ZnN6 (C2, no. 5)
functional: r2SCAN+D3(BJ)-ATM
hole mass (harmonic mean over directions): 1.752 m_e

Rb4I3BrF4 (Amm2)
functional: r²SCAN
hole mass (harmonic mean over directions): 1.304 m_e
highest zone-centre vibration of the computed cell: 266.2 cm⁻¹
energy of mixing from RbBrF and RbIF in the I4/mmm structure: -5.874 meV/atom

Sr2PbO4 (Cmce, no. 64)
functional: LAK
remark: doubtful
hole mass (harmonic mean over directions): 0.784 m_e

Sn2Ge3S2Se3 (R3m)
functional: HSE
remark: doubtful: the gap is so narrow that the bands may be inverted
hole mass (harmonic mean over directions): 0.364 m_e

NaLi2Sb (R3m, no. 160)
functional: DFT-LDA
remark: doubtful
hole mass (harmonic mean over directions): 0.272 m_e

Cd2Nb2S7 (C2/m, no. 12)
functional: MS1
hole mass (harmonic mean over directions): 1.194 m_e

Li3AgIn2Cl6 (C2, no. 5)
functional: WC
hole mass (harmonic mean over directions): 1.122 m_e

Ba2CdF6 (P-3m1, no. 164)
functional: WC
remark: doubtful
hole mass (harmonic mean over directions): 2.224 m_e

NaSrAs (F-43m, no. 216)
functional: rMGGAC
remark: doubtful
hole mass (harmonic mean over directions): 3.908 m_e

Fr4AgBr3 (Cmmm)
functional: r²SCAN
remark: doubtful
hole mass (harmonic mean over directions): 1.668 m_e

YGa6AlN8 (P-42m)
functional: r²SCAN
hole mass (harmonic mean over directions): 2.151 m_e

ordered Cd0.25Zn0.75Te0.5Se0.5 (Pmm2, no. 25)
functional: GGA-PBEsol
hole mass (harmonic mean over directions): 0.181 m_e
shear modulus (Hill average): 22.30 GPa
Young's modulus (Hill average): 58.77 GPa
highest zone-centre vibration of the computed cell: 208.6 cm⁻¹
energy of mixing from CdZn3Se4 and CdZn3Te4 in the Pmm2 structure: 17.93 meV/atom
Poisson's ratio (Hill average): 0.318